Simulation summary

Q: What does r²SCAN ΔSCF on r²SCAN+rVV10 geometries give for a surface O atom (bonded to H and Zn, and to Ga of the adsorbate; 0.6 Å above the adsorbate-free surface's top heavy atom) beside the adsorbed product of the step O-H* + Ga(NMe2)3 → O-Ga(NMe2)2* + HNMe2 on hydroxylated wz-ZnO(0001) (5.6 μ-OH nm⁻²) (adsorbate coverage of 0.92 per nm²) (remark: its lab check passed, but had no case like this; the slab has an unscreened polarization field; the product may have lower forms)?
A: The final-state (screening) part of the O 1s shift (relative to the substrate's own line) is 1.20 eV.

Task: estimate the PBEsol ΔSCF on HSE06 geometries result for an O atom (bonded to 3 Hf at 1.97 to 2.66 Å; 2.8 Å from the defect's centre; 2.5 Å into the amorphous HfO2 from the SiO2/HfO2 interface nearest the channel's upper face) at an O vacancy (charge 0; 2.9 Å into the amorphous HfO2 from the SiO2/HfO2 interface nearest the channel's upper face) in a stack of HfO2/SiO2 on Si(110) (remark: atoms' shifts narrowly missed their lab check; one small model of the interface; includes this model's interface dipole).
Answer: final-state (screening) part of the O 1s shift (relative to the mean line inside the amorphous SiO2 on the channel's upper face without the defect) -1.46 eV